DFT results

- intermetallic CaCu$_2$Ga (space group R$\bar{3}$m, #166): PBEsol volume per atom 18.5 Å^3/atom
- intermetallic Ru$_2$CuAl (space group P2/m, #10): r2SCAN mass density 9.158 g/cm3, mean NN distance 2.594 angstrom, length of lattice vector a 4.393 angstrom, cell parameter along the b axis 2.761 angstrom, lattice parameter c 4.590 angstrom, cell angle beta (conventional cell) 107.6 deg
- CsRbBrI (space group P4/mmm), -2% uniaxial strain along [100]: optB88-vdW strain energy per atom 1.073 meV/atom, σ (uniaxial, tension positive) -0.168 GPa
- potassium sodium niobium oxide (K$_3$NaNb$_4$O$_{12}$) (space group Im$\bar{3}$m, #229), -1.2% biaxial strain in the (111) plane: PET-OMat-S (machine-learned potential) strain energy per atom 3.640 meV/atom, avg. in-plane stress (+ = tension) -3.688 GPa
- PbGeSeO$_6$ (space group P312, #149): N12 volume per atom 12.7 Å^3/atom
- C$_{10}$H$_8$Br$_2$F$_2$Sb$_2$Pt (space group P$\bar{1}$, #2), +1% biaxial strain in the (100) plane: HSE06+D3 calculated direct gap E$_g$,dir 0.949 eV, strain energy per atom 0.064 meV/atom, avg. in-plane stress (+ = tension) 0.237 GPa
- CaNa2Se2 (space group P-3m1): PBEsol CBM effective mass 0.21 m_e
- cesium tantalum oxide (Cs$_3$TaO$_4$) (space group Imm2, #44): PBEsol volume per atom 25.7 Å^3/atom
- Sc2LiCu2 (space group I4/mmm): r2SCAN volume per atom 17.5 Å^3/atom
- Al$_2$Ga$_2$Se$_3$Te$_3$ (space group P2/m, #10): rev-vdW-DF2 volume per atom 25.0 Å^3/atom
- Mg3Lu4Ga (space group P4/mmm), on the lattice of Mg3Y4Ga: r2SCAN mean NN distance 3.218 angstrom, average of the 14 shortest interatomic distances from the Lu site 3.460 angstrom
- tantalum molybdenum oxide (Ta$_2$MoO$_6$) (space group P$\bar{3}$1m, #162): HSE06 volume per atom 11.8 Å^3/atom
- ordered InP$_{0.375}$Sb$_{0.625}$ (space group Cm, #8), Cm order with 54% unlike pairs: PET-OMat-S (machine-learned potential) volume per atom 32.4 Å^3/atom
- SrClI (space group C2/m, #12), on the lattice of CaClI: vdW-DF2 (remark: doubtful) orientationally averaged effective hole mass (harmonic average) 1.100 m_e
- intermetallic LiNbIrAl (space group P$\bar{4}$2m, #111), +0.8% biaxial strain in the (100) plane: HSE06 DOS within ~0.4 eV of E$_F$ 0.130 states/eV per atom, strain energy per atom 1.596 meV/atom, avg. in-plane stress (+ = tension) 2.177 GPa
- lead zinc tin selenide (PbZn$_2$SnSe$_4$) (space group Pmmm, #47): HSE06 calculated electronic band gap 0.00 eV